DFT results

## GeHgRb₂Se₄ [No. 121], -0.5% biaxial strain in the (100) plane
rSCAN results
volume: 30 Å³ per atom